At the HSE06 level, niobium replacing gallium (Nb_Ga) in wurtzite gallium nitride (P6_3mc, no. 186) (charge 0, spin 1, about C3v symmetry, nucleus: N with 3 Ga at 1.93 to 1.94 Å and 1 Nb at 2.07 Å, 2.07 Å from the atom with the most spin, mean of 3 alike) shows an isotropic ¹⁴N hyperfine coupling a of -2.57 MHz, an axial ¹⁴N hyperfine coupling b (A∥ = a + 2b) of 0.66 MHz, a quadrupole coupling eQVzz/h of ¹⁴N of -1.51 MHz, a field-gradient asymmetry η of 0.19, a net spin on the atom (in its Voronoi cell) of 0.062 electrons and a net s spin on the atom (in its PAW sphere) of -0.002 electrons.

At the PBEsol on HSE06 geometries level, the titanium–silicon complex (Ti_Al–Si_Al) in wurtzite aluminum nitride (charge +1, spin 1/2, about C1 symmetry, nucleus: N with 3 Al at 1.87 to 1.88 Å and 1 Ti at 2.06 Å, 2.06 Å from the atom with the most spin) shows an isotropic ¹⁴N hyperfine coupling a of -3.23 MHz, an axial ¹⁴N hyperfine coupling b (A∥ = a + 2b) of 1.29 MHz, a quadrupole coupling eQVzz/h of ¹⁴N of 0.39 MHz and a net spin on the atom (in its Voronoi cell) of 0.032 electrons.